First-principles data

(1 1 0)-oriented bcc Li surface, thickness t = 14.6 Å by BLYP → density of states within about 0.2 eV of the Fermi level 0.506 states/eV per atom
(0 0 1)-oriented PbCl2-type ThS2 surface, thickness t = 12.8 Å by LDA → ionization potential 5.36 eV
(0 1 0)-oriented beta-CrCsCl3 surface, thickness t = 14.2 Å by PBEsol (remark: not the ground state) → largest spin moment on one atom 3.349 μB
PtGa4 [Ccce], (110) surface, 5.0 Å film by r²SCAN (remark: doubtful: it includes the strain energy of another functional's geometry) → surface energy 0.67 J/m²
GaAl [R-3m] by MACE-MPA-0 (machine-learned potential) → volume 17.3 Å³ per atom
orthorhombic PtSnS4 [Imma, No. 74] by SevenNet-0 (machine-learned potential) → bulk modulus 28 GPa
Ni3FeS4, freestanding sheet by LDA (remark: doubtful: it includes the strain energy of another functional's geometry) → energy of mixing from FeS and NiS as such sheets -1.686 meV/atom
As4P3Br3, freestanding sheet by optB86b-vdW (remark: doubtful) → electron affinity 4.67 eV
(1 0 0)-oriented tetragonal LaOCl surface [P4/nmm, No. 129], thickness t = 6.2 Å by HSE06@PBE → theoretical smallest direct gap 5.809 eV
(0 1 0)-oriented orthorhombic TiAg2BaS4 surface [I222, No. 23], thickness t = 7.0 Å by rev-vdW-DF2 → ionization potential 5.80 eV
trigonal GaIn2P2Sb [P3m1, No. 156], iron dopant on a gallium site (Fe(Ga)), 1/4 substitution by PBEsol (remark: doubtful: the moment doesn't fit the electron count, so bands are partly filled on this k-mesh) → net spin moment of the cell 3.213 μB, largest spin moment on one atom 2.720 μB
rhombohedral Hf2CdCuO6 [R3, No. 146] by r2SCAN+rVV10 → net magnetic moment 0.10 μB per atom
monoclinic SnGe3S4 [Pm, No. 6], neutral sulfur vacancy defect (Vac(S)) (site 1 of 4), supercell of 32 atoms by rev-vdW-DF2 → mean outward shift of the defect site's first shell of neighbours -0.310 Å, largest shift of a host atom 0.340 Å
(0001)-oriented Te-I surface, thickness t = 7.9 Å by PBE → mean distance to the nearest neighbour 2.724 Å, distance between the film's outermost nuclei 5.153 Å, shortest distance between two atoms 2.724 Å
rhombohedral Sn4S6TeSe [R3m, No. 160] by PET-OMAD-S (machine-learned potential) → shear modulus (Hill average) 24.48 GPa, Young's modulus (Hill average) 60.07 GPa, highest zone-centre vibration of the computed cell 295.8 cm⁻¹, energy of mixing from Sn2S3Se and Sn2S3Te in the R-3m structure 1.760 meV/atom
NaO3Cl [P21/m], (001) surface, 12.4 Å film by vdW-DF-C09 → surface energy 0.35 J/m²
SnGeSSe3 [Cm] by revPBE+D3(BJ) (remark: doubtful: it includes the strain energy of another functional's geometry) → formation energy -0.34 eV per atom
monoclinic In3AgNa2S6 [C2/m, No. 12] by PBEsol → mean distance from Na to its 6 nearest neighbours 2.833 Å, mean distance from Ag to its 6 nearest neighbours 2.770 Å
hexagonal Sc5Si3 [P6_3/mcm, No. 193] by PBE → density of states within about 0.4 eV of the Fermi level 0.680 states/eV per atom
(11-20)-oriented NiAs-type TiAs surface, thickness t = 3.6 Å by LDA → density of states within about 0.4 eV of the Fermi level 0.698 states/eV per atom
orthorhombic tridymite (SiO2) [C222_1, No. 20], neutral silicon vacancy defect (Vac(Si)), 36-atom simulation cell, Si-rich chemical potentials by PBE (remark: doubtful: it includes the strain energy of another functional's geometry) → formation energy 14.69 eV
(11-20)-oriented rhombohedral BeGeAs2 surface [R3m, No. 160], thickness t = 7.6 Å by PBE+D3(BJ) → ionization potential 4.94 eV
orthorhombic PbAu2P2 [Cmcm, No. 63] by WC → theoretical band gap 0.00 eV
orthorhombic PdTiSi2 [Pmn2_1, No. 31] by PET-OMat-S (machine-learned potential) → bulk modulus 147 GPa